Simulation summary

Formula & Space group & Method & Remark & Result \\
\hline
InGeSbS & P3m1, No. 156 & rev-vdW-DF2 & doubtful: the gap is so narrow that the bands may be inverted & hole mass (harmonic mean over directions) 0.186 m_e \\
ScCsSe₂ & R3̄m, No. 166 & PBEsol & - & hole mass (harmonic mean over directions) 0.369 m_e; shear modulus (Hill average) 25.63 GPa; Young's modulus (Hill average) 64.02 GPa; elastic constant C11 74.02 GPa; elastic constant C12 21.78 GPa \\